ordered Hg0.4Mg0.6Te in #160 by PET-MAD-S 1.6 (machine-learned potential) => formation energy -0.7 eV/atom